| crystal | space group | system | theory | remark | result |
|---|---|---|---|---|---|
| IrSi | Pnma | P trapped at a vacancy of Si, P next to 6 Ir and 2 Si | r2SCAN meta-GGA | rough, from a coarse k-mesh | V_rel 0.0 Å³ |
| baddeleyite-type HfO₂ | - | iron substitutional on hafnium | DD-RSH-CAM | this charge state isn't settled | d_min(Fe–O), q = -1 1.95 Å; magnitude of the Fe displacement from its lattice site for defect charge -1 0.12 Å; d_min(Fe–O), q = -2 2.08 Å; magnitude of the Fe displacement from its lattice site for defect charge -2 0.08 Å |
| lone Na adatom on pristine Si(100) (asymmetric dimers, p(2×2) periodicity) | - | - | transition-state theory on rev-vdW-DF2 with r2SCAN+rVV10's prefactor | the same calculation in r2SCAN+rVV10 missed its lab check on barriers; the search for paths was incomplete; probably depends on the cell's size; the prefactor is assumed, and may be tenfold off; only a scale, as the barrier is under 3 kT | rate constant k_hop(400 °C) per path, easiest direction 6.2e+10 s⁻¹ |
| bare Ni(111) | - | surface Ni atom (bonded to 9 Ni, and to Cl of the adsorbate; level with the adsorbate-free surface's top heavy atom; one of 7 alike) beside the adsorbed product of the step MoCl5 → MoCl4* + Cl*, coverage 1.20 per nm² | r2SCAN ΔSCF on r2SCAN+rVV10 geometries | its lab check passed, but had no case like this; its calibration, in a metal, may not carry over; the product may have lower forms; about the mean of a spin-split line | Ni 2p3/2 binding energy (referenced to the Fermi level, calibrated to one measured line) 851.75 eV |
| decomposition of surface-bound SiH₄ to surface-bound SiH₃ and H on Si-terminated PtSi(011) (b < a < c) bearing an F precoverage of 10.1 per nm² | - | surface cell area 1.58 nm² | harmonic transition-state theory on RPBE//rev-vdW-DF2 | the surface itself rearranges; the layer rearranges into a lower form than its reference; an adsorbed state may be short-lived; it may split as it lands; the layer has a lower arrangement that the search missed; counts from the reactant's rearranged layer; the top may be too high, as its layer is in a higher form than the reactant's; may include a further rebuilding of the surface; the barrier may be too low, as DFT didn't follow the whole path | log10 of the forward rate coefficient in s⁻¹ at 200 °C -6.9; log10 of the forward rate coefficient in s⁻¹ at 300 °C -4.0; log10 of the forward rate coefficient in s⁻¹ at 400 °C -1.9 |
| neutral La atom interacting with a neutral Re atom in vacuum | - | lowest electronic state found, classical scattering, repulsive part of the potential, Re projectile on a stationary La target, lab-frame energy | scalar-relativistic r2SCAN | not checked against measurements | S_n(E = 234 eV) 615 eV Å²; S_n(E = 702 eV) 1270 eV Å²; S_n(E = 2341 eV) 2510 eV Å²; S_n(E = 7022 eV) 4260 eV Å² |
| thermal ALD of NiSi2 on Si-terminated NiSi2(111) from Ni(dmap)2, then Si3H8 | - | doses: 10 Pa for 2 s then 100 Pa for 10 s, with 5 s purges, dmap: 1-dimethylamino-2-propoxide | a mean-field microkinetic model on optB88-vdW//rev-vdW-DF2 (worse than guessing on published processes) | this model missed its lab check; growth from the precursor alone may be false; the model has no sink for the precursor's carbon, so any that stays limits growth; saturation is unsure, as dense layers rebuild the surface; no growth of NiSi2, with solid SiO2 favoured; that may be false, as this functional puts deposition too far uphill | net growth per cycle of silicon at a deposition temperature of 400 °C 0.00 atoms/nm² |
| gas-phase dissociative electron attachment e⁻ + GaMe3(SMe2) → GaMe3⁻ + Me2S | - | - | CCSD(T)//ωB97X-D3(BJ) | not checked against measurements | 0 K thermochemical limit for the reaction 0.69 eV |
| Si vacancy with 2 added H atoms near the Si₃N₄/Si(001) interface | - | located in Si, interface 1 at a distance of 1.2 Å | HISS | one site in one model; one charge is only metastable; the same calculation in HSE06 missed its lab check | E(-1/-2) − E_V, with E_V of Si 1.85 eV |
| bare AlN(10-10) | - | F atom (bonded to C; F-C 1.33 Å) of intact adsorbed octafluorocyclobutane, coverage 1.08 per nm² | r2SCAN+rVV10 | - | vertical distance above the highest heavy atom of the adsorbate-free surface 2.3 Å |
| 2H-MoTe₂ | P6₃/mmc, hexagonal | lithium substitutional on molybdenum | DD-RSH-CAM | - | ε(0/-1) − E_v 0.29 eV; E_c − ε(0/-1) 0.85 eV |
| clean InAs(110) surface | - | reaction Be (adatom) + In (top layer) → Be (top layer) + In (adatom) (incorporation of an adatom), 1.57 nm² surface cell | r2SCAN+rVV10 | not checked against measurements | ΔE_inc (negative if favourable) -1.83 eV |
| Mo3Si | Pm-3n | Ge migration by the interstitial mechanism | RPBE on r2SCAN geometries | not checked against measurements; a lower path may be missing | migration barrier in all three dimensions 1.14 eV; solution energy at the highest saddle point, relative to bulk Ge 7.21 eV |
| a-InGaZnO (In:Ga:Zn = 2:3:1) | - | Zn atom (bonded to 4 O; 2.94 Å from the defect) at an O vacancy (charge 0; the missing O was bonded to 1 In and 2 Ga; nearest metals Ga at 1.6 Å, In at 1.7 Å, Ga at 2.2 Å, Zn at 2.9 Å and In at 3.1 Å) | LAK on r2SCAN geometries | such values missed their lab check; a learned potential made the glass | C_Q(⁶⁷Zn) 21.0 MHz |
| stepped Rh(100) surface with a single Ni adatom at a close-packed step | - | - | transition-state theory on PBEsol | the same calculation in r2SCAN+rVV10 missed its lab check on barriers | per-path rate constant for interlayer hopping down the step at 25 °C 8.3e-08 s⁻¹; per-path rate constant for interlayer hopping down the step at 100 °C 0.00074 s⁻¹; per-path rate constant for interlayer hopping down the step at 250 °C 24 s⁻¹; per-path rate constant for interlayer hopping down the step at 400 °C 7400 s⁻¹ |
| reaction Al(CH₃)₂ClI* → Al(CH₃)₂I* + Cl* on Al-terminated D023-ZrAl₃(110) | - | - | RPBE//rev-vdW-DF2 | - | forward activation barrier from the adsorbed reactant 0.61 eV |
| amorphous In-Ga-Zn oxide (In:Ga:Zn = 1:3:6) | - | In atom (bonded to 5 O; 3.65 Å from the defect) at an O vacancy with one H 2.4 Å away (charge -1; as H on metal; the missing O was bonded to 2 In, 1 Ga and 1 Zn; the metals nearest to the vacant site are In at 1.7 Å, Ga at 1.9 Å, Zn at 2.3 Å, In at 2.6 Å and Zn at 3.4 Å) | r2SCAN meta-GGA | not checked against measurements; a learned potential made the glass; it may ionize in a larger cell; metals trap two of the electrons, and in HSE06 such forms are almost never as stable as charge +1; without the cell's charged background, about 0.2 eV higher per unit of positive charge; with the core hole its sign may differ | In 1s XPS binding energy shift (initial-state approximation) referenced to the mean of all In sites in the defect-free film -0.15 eV; change in the atom's initial-state In 1s binding energy on introducing the defect -0.10 eV |
| a-InGaZnO (In:Ga:Zn = 1:3:2) | - | Ga atom (bonded to 5 O; 3.38 Å from the defect) at an O vacancy holding one H (charge -1; as H on metal; the missing O was bonded to 2 In, 1 Ga and 1 Zn; nearest metals Ga at 2.1 Å, In at 2.2 Å, Zn at 2.2 Å, In at 2.4 Å and Zn at 3.2 Å) | HSE06 on r2SCAN geometries | such values missed their lab check; a learned potential made the glass; it may ionize in a larger cell; metals trap two of the electrons, and in HSE06 such forms are almost never as stable as charge +1 | ⁷¹Ga C_Q 13.1 MHz |
| amorphous Ga-Zn oxide (Ga:Zn = 2:1) | - | Ga atom (bonded to 4 O at 1.83 to 1.90 Å), defect-free, quenched sample 3 | HSE06 on r2SCAN geometries | such values missed their lab check; a learned potential made the glass | ⁷¹Ga C_Q -12.7 MHz |
| 6-layer MoS₂ in AbA BcB AbA CaC AbA BcB stacking | - | stacking sequence read from the bottom up, capital letters denote anions | rev-vdW-DF2 | not checked against measurements | average electrostatic potential at the atoms of layer 2 relative to those of layer 1 (layers numbered from the bottom) -51.4 mV; average electrostatic potential at the atoms of layer 3 relative to those of layer 2 (layers numbered from the bottom) 61.8 mV; average electrostatic potential at the atoms of layer 4 relative to those of layer 3 (layers numbered from the bottom) 62.3 mV; average electrostatic potential at the atoms of layer 5 relative to those of layer 4 (layers numbered from the bottom) -62.4 mV; average electrostatic potential at the atoms of layer 6 relative to those of layer 5 (layers numbered from the bottom) -71.7 mV |
| H interstitial in amorphous In-Zn-O (In:Zn = 2:1) | - | independent structural model 3 with 168 atoms | r2SCAN + transition-state theory | a learned potential made the glass; the activation energy is too high, to judge by measurements | log10 of the defect diffusion coefficient in cm²/s for charge state +1 at 200 °C -18.1; log10 of the defect diffusion coefficient in cm²/s for charge state +1 at 300 °C -15.2 |
| Cu diffusion along the Σ3(112)[1-10] symmetric tilt GB in fcc Ir | - | - | RPBE | the same calculation in r2SCAN missed its lab check | energy of substitutional Cu above the most favourable Cu configuration there 0.00 eV; relative energy of the substitutional Cu–vacancy pair on Ir sites, referenced to the most stable Cu state there 1.41 eV; energy of interstitial or interstitialcy Cu above the most favourable Cu configuration there 2.32 eV |
| Bi at an W site in a-Ta₄₀W₃₅Si₂₅ | - | site average | r2SCAN meta-GGA | not checked against measurements; a learned potential made the glass; some hops differ from the host atom's; only 1 site gave a value; sites were chosen for an easy hop of the host's atom | E_b(solute–V_W), neighbouring pair, positive for attraction 0.38 eV; ΔQ relative to W self-diffusion (ΔE_m − E_b, vacancy mechanism, E_b > 0 for attraction) -2.96 eV |
| B substituting for Si at the coincidence interface of Si-terminated CoSi2(111) with N-terminated wurtzite AlN(000-1) | - | one solute atom per 1.10 nm², matched at 9:13 surface cells, rotated by 13.9°, AlN strained by 0.7% and 0.7% | r2SCAN meta-GGA | this method missed its lab check; an idealized interface, with no sites tried inside the AlN; the conductor would break within itself first; includes a transfer of charge that parted faces wouldn't have | Rice-Wang strengthening energy per solute atom (positive = strengthening, negative = embrittling), solute remaining on the AlN surface -2.60 eV; segregation-induced change in W_sep per unit area (solute staying on the AlN fracture surface) -0.38 J/m^2 |